Within transition-state theory on ωB97M-V//r²SCAN+rVV10, the reaction SiH3Cl → SiH3* + Cl* (opening one of the surface's Si-Si bonds) on Si(100) (2×1) reconstructed surface with every dimer atom capped by one Cl (1.18 nm² cell, gas at 10 Pa) (remark: r2SCAN+rVV10 missed its lab check on sticking probabilities; the product can fall back, so it assumes a further step that takes 1 s; with estimated vibrations) is found to have a base-10 logarithm of the per-site net rate in s⁻¹ at 150 °C, assuming no competing reactions of -33.2, a base-10 logarithm of the per-site net rate in s⁻¹ at 250 °C, assuming no competing reactions of -27.3, a base-10 logarithm of the per-site net rate in s⁻¹ at 350 °C, assuming no competing reactions of -24.8 and a base-10 logarithm of the per-site net rate in s⁻¹ at 450 °C, assuming no competing reactions of -23.2.
Within transition-state theory on rev-vdW-DF2//r²SCAN+rVV10, the reaction MoF6 → MoF5* + F* at a full inhibitor layer of acetylacetone (enol) (bound by Hacac → C5H7O2* + ½ H2; 2.7 per nm²), less one molecule per cell, on pristine W(110) (1.48 nm² cell, gas at 10 Pa) (remark: not checked against measurements; from a constrained structure, not a true saddle; with estimated vibrations) is found to have a base-10 logarithm of the per-site net rate in s⁻¹ at 250 °C, assuming no competing reactions of 4.2, a base-10 logarithm of the per-site net rate in s⁻¹ at 400 °C, assuming no competing reactions of 4.1 and a base-10 logarithm of the per-site net rate in s⁻¹ at 550 °C, assuming no competing reactions of 4.0.
Within transition-state theory on HSE06-D3(BJ)//r²SCAN+rVV10, the reaction O-H* + HfCp(NMe2)3 → O-Hf(C5H5)(NMe2)2* + HNMe2 (HfCp(NMe2)3 = (cyclopentadienyl)tris(dimethylamido)hafnium) at a full inhibitor layer of (dimethylamino)trimethylsilane (bound by SiMe3(NMe2) + H* → SiC3H9* + C2H7N; 2.5 per nm²), less one molecule per cell, on amorphous HfO2 with 6.7 OH per nm² (1.19 nm² cell, gas at 10 Pa) (remark: not checked against measurements; one patch of a glass that a learned potential made; with estimated vibrations) is found to have a base-10 logarithm of the per-site net rate in s⁻¹ at 150 °C, assuming no competing reactions of -1.6, a base-10 logarithm of the per-site net rate in s⁻¹ at 250 °C, assuming no competing reactions of -2.6 and a base-10 logarithm of the per-site net rate in s⁻¹ at 350 °C, assuming no competing reactions of -3.4.
Within transition-state theory on rev-vdW-DF2//r²SCAN+rVV10, the reaction Hf(OiPr)4 → C12H27HfO4* + H* (by C-H scission; Hf(OiPr)4 = tetraisopropoxohafnium) at a full inhibitor layer of (dimethylamino)trimethylsilane (bound by SiMe3(NMe2) → SiC5H14N* + ½ H2; 1.9 per nm²) on pristine Ru(0001) (1.57 nm² cell, gas at 10 Pa) (remark: not checked against measurements; an unconfirmed saddle; assumes that the H is carried off; the inhibitors move aside, over an unknown barrier; with estimated vibrations) is found to have a base-10 logarithm of the per-site net rate in s⁻¹ at 150 °C, assuming no competing reactions of -5.4, a base-10 logarithm of the per-site net rate in s⁻¹ at 250 °C, assuming no competing reactions of -5.3 and a base-10 logarithm of the per-site net rate in s⁻¹ at 350 °C, assuming no competing reactions of -5.2.
Within transition-state theory on optB88-vdW//r²SCAN+rVV10, the reaction O-H* + HfCl4 → O-HfCl3* + HCl on hydroxylated m-ZrO₂(1̄11) with 4.5 bridging OH/nm² (1.33 nm² cell, gas at 10 Pa) (remark: r2SCAN+rVV10 missed its lab check on sticking probabilities; a higher saddle may lie on the way; an unconfirmed saddle; includes a rearrangement of the surface; the saddle covers only part of the step; the saddle may be that of another motion; with estimated vibrations) is found to have a base-10 logarithm of the per-site net rate in s⁻¹ at 150 °C, assuming no competing reactions of -0.1, a base-10 logarithm of the per-site net rate in s⁻¹ at 250 °C, assuming no competing reactions of 2.8, a base-10 logarithm of the per-site net rate in s⁻¹ at 350 °C, assuming no competing reactions of 4.0 and a base-10 logarithm of the per-site net rate in s⁻¹ at 450 °C, assuming no competing reactions of 4.0.
The reaction O-H* + MoF6 → O-MoF5* + HF at a full inhibitor layer of bis(dimethylamino)dimethylsilane (bound by SiMe2(NMe2)2 + H* → SiC4H12N* + C2H7N; 1.8 per nm²), less one molecule per cell, on amorphous Al₂O₃ surface with an OH density of 7.2 nm⁻² (1.11 nm² cell, gas at 10 Pa) was studied in transition-state theory on HSE06-D3(BJ)//r²SCAN+rVV10 (remark: not checked against measurements; one patch of a glass that a learned potential made; the slab has a lower form; with estimated vibrations), where its base-10 logarithm of the per-site net rate in s⁻¹ at 250 °C, assuming no competing reactions equals 3.8, its base-10 logarithm of the per-site net rate in s⁻¹ at 400 °C, assuming no competing reactions equals 2.8 and its base-10 logarithm of the per-site net rate in s⁻¹ at 550 °C, assuming no competing reactions equals 2.2.
The reaction N-H* + RuCpEt(CO)2 → N-RuEt(CO)2* + CpH (RuCpEt(CO)2 = dicarbonyl(cyclopentadienyl)(ethyl)ruthenium) on a-Si₃N₄ surface bearing 4.3 NH₂ groups and 4.3 NH groups per nm² (1.16 nm² cell, gas at 10 Pa) was studied in transition-state theory on r²SCAN+rVV10 (remark: this method missed its lab check on sticking probabilities; a higher saddle may lie on the way; its edge-sharing tetrahedra may be unusually reactive; one patch of a glass that a learned potential made; the slab has a lower form), where its base-10 logarithm of the per-site net rate in s⁻¹ at 150 °C, assuming no competing reactions equals -11.4, its base-10 logarithm of the per-site net rate in s⁻¹ at 250 °C, assuming no competing reactions equals -9.6, its base-10 logarithm of the per-site net rate in s⁻¹ at 350 °C, assuming no competing reactions equals -8.3 and its base-10 logarithm of the per-site net rate in s⁻¹ at 450 °C, assuming no competing reactions equals -7.4.
Within transition-state theory on HSE06-D3(BJ)//r²SCAN+rVV10, the reaction benzotriazole → C6H4N3* + H* (by N-H scission, opening one of the surface's Si-O bonds) on amorphous SiO2 with 4.1 OH per nm² (1.45 nm² cell, gas at 10 Pa) (remark: r2SCAN+rVV10 missed its lab check on sticking probabilities; one patch of a glass that a learned potential made; the product can fall back, so it assumes a further step that takes 1 s; the slab has a lower form; with estimated vibrations) is found to have a base-10 logarithm of the per-site net rate in s⁻¹ at 150 °C, assuming no competing reactions of -12.4, a base-10 logarithm of the per-site net rate in s⁻¹ at 250 °C, assuming no competing reactions of -10.6, a base-10 logarithm of the per-site net rate in s⁻¹ at 350 °C, assuming no competing reactions of -11.2 and a base-10 logarithm of the per-site net rate in s⁻¹ at 450 °C, assuming no competing reactions of -11.7.
The reaction [CH3O]* + Ru(PhEt)(Et-chd) → [CH3O]Ru(PhEt)* + Et-chd (Ru(PhEt)(Et-chd) = (1-ethyl-1,4-cyclohexadiene)(ethylbenzene)ruthenium) at a full inhibitor layer of trimethoxy(propyl)silane (bound by Si(nPr)(OMe)3 → SiC5H13O2* + CH3O*; 1.7 per nm²), less one molecule per cell, on bare (100) face of TiN (1.78 nm² cell, gas at 10 Pa) was studied in transition-state theory on optB88-vdW//r²SCAN+rVV10 (remark: not checked against measurements; a spectator ligand has slipped on or left its metal; from a constrained structure, not a true saddle; the separated products may be too high; with estimated vibrations), where its base-10 logarithm of the per-site net rate in s⁻¹ at 150 °C, assuming no competing reactions equals -24.2, its base-10 logarithm of the per-site net rate in s⁻¹ at 250 °C, assuming no competing reactions equals -19.4 and its base-10 logarithm of the per-site net rate in s⁻¹ at 350 °C, assuming no competing reactions equals -16.3.
Within transition-state theory on rev-vdW-DF2//r²SCAN+rVV10, the reaction Ru(tmm)(CO)3 → Ru(tmm)(CO)2* + CO* (Ru(tmm)(CO)3 = tricarbonyl(trimethylenemethane)ruthenium) at a full inhibitor layer of acetylacetone (enol) (bound by Hacac → C5H7O2* + ½ H2; 2.7 per nm²), less one molecule per cell, on pristine Cu(111) (1.48 nm² cell, gas at 10 Pa) (remark: not checked against measurements; an unconfirmed saddle; the inhibitors move aside, over an unknown barrier; the product can fall back, so it assumes a further step that takes 1 s; with estimated vibrations) is found to have a base-10 logarithm of the per-site net rate in s⁻¹ at 150 °C, assuming no competing reactions of -2.8, a base-10 logarithm of the per-site net rate in s⁻¹ at 250 °C, assuming no competing reactions of -4.8 and a base-10 logarithm of the per-site net rate in s⁻¹ at 350 °C, assuming no competing reactions of -6.1.
Within transition-state theory on optB88-vdW//r²SCAN+rVV10, the reaction MoCp2H2 → C10H11Mo* + H* (by C-H scission; MoCp2H2 = bis(cyclopentadienyl)dihydridomolybdenum) at a full inhibitor layer of butanethiol (bound by BuSH → C4H9S* + ½ H2; 5.9 per nm²) on pristine Mo(110) (1.54 nm² cell, gas at 10 Pa) (remark: not checked against measurements; a structure isn't fully relaxed; from a constrained structure, not a true saddle; the final products' energy is unknown; the inhibitors move aside, over an unknown barrier; with estimated vibrations) is found to have a base-10 logarithm of the per-site net rate in s⁻¹ at 150 °C, assuming no competing reactions of -58.0, a base-10 logarithm of the per-site net rate in s⁻¹ at 250 °C, assuming no competing reactions of -47.2 and a base-10 logarithm of the per-site net rate in s⁻¹ at 350 °C, assuming no competing reactions of -39.8.
Within transition-state theory on r²SCAN+rVV10, the reaction O-H* + MoF6 → O-MoF5* + HF on amorphous Ta₂O₅ surface with an OH density of 4.7 nm⁻² (1.27 nm² cell, gas at 10 Pa) (remark: this method missed its lab check on sticking probabilities; a lower path may exist; a proton moves first, over the path's highest saddle; includes a surface proton's move; one patch of a glass that a learned potential made; other bonds change too; the slab has a lower form) is found to have a base-10 logarithm of the per-site net rate in s⁻¹ at 150 °C, assuming no competing reactions of 4.2, a base-10 logarithm of the per-site net rate in s⁻¹ at 250 °C, assuming no competing reactions of 4.2, a base-10 logarithm of the per-site net rate in s⁻¹ at 350 °C, assuming no competing reactions of 4.2 and a base-10 logarithm of the per-site net rate in s⁻¹ at 450 °C, assuming no competing reactions of 4.1.